First-principles data

Ca7Al4Ge6 [C2/m, monoclinic] | DFT (r2SCAN) | formation energy: -0.60 eV/atom
Ag2HgSiTe2Se2 [C2, monoclinic] | r2SCAN+rVV10 | formation energy: -0.19 eV/atom
SiTeS [P2_1/c, monoclinic] | r2SCAN+D4 | formation energy: -0.41 eV/atom
InAs2O6 [Cc, monoclinic] | hybrid DFT (HSE06) | formation energy: -1.31 eV/atom
Cs2KLaF6 [P2_1/c, monoclinic] | DFT (r2SCAN) | formation energy: -3.54 eV/atom
Na3TaO4 [I-43m] | DFT (r2SCAN) | formation energy: -2.52 eV/atom
Cs3Bi5O9 [P31m, trigonal] | r2SCAN+rVV10 | formation energy: -1.34 eV/atom
ZrFeCo [Imma, orthorhombic] | DFT (r2SCAN) | formation energy: -0.21 eV/atom
KLa7Pt2Rh2Te6 [P-3m1, trigonal] | r2SCAN+D4 | formation energy: -1.49 eV/atom
Li3BiZn2O6 [C2/m] | hybrid DFT (HSE06) | formation energy: -1.51 eV/atom
rooseveltite (bismuth arsenate) | DFT-PBEsol | formation energy: -1.37 eV/atom; vs measured: BiAsO4 (phase not stated): formation enthalpy -795.21 kJ/mol (298.15 K)
Sr23CuW7ReO48 [P1, triclinic] | r2SCANh | formation energy: -2.87 eV/atom